DFT results

- 2H-LiTaS2: r2SCAN shear modulus 61.3 GPa, E-modulus 150 GPa
- 6H-perovskite Ba3YRu2O9: r2SCAN shear modulus 56 GPa, E-modulus 146 GPa
- RbPbLu4Te4 (space group R-3m, no. 166): r2SCAN shear modulus 27 GPa, E-modulus 68 GPa
- Mn2Pd4InSb (space group P4/mmm, no. 123): r2SCAN shear modulus 29 GPa, E-modulus 81 GPa